Calculated properties

TaVO5 (space group P2/m), biaxial ε∥ = +3%, (001) plane
functional: HSEsol
theoretical electronic band gap: 1.82 eV

NbMo2S3Se3, sheet, +0.5% biaxial strain in its plane
functional: PBE
theoretical electronic band gap: 0.00 eV

HfSSe, sheet, +0.5% biaxial strain in its plane
functional: PBEsol
theoretical electronic band gap: 0.71 eV

NbMoS2Se2 (space group P3m1)
functional: SCAN
theoretical electronic band gap: 0.00 eV